Simulation summary

## Ca2Fe2Cu (space group Immm)
r²SCAN results
remark: not the ground state
enthalpy of formation: 0.3 eV per atom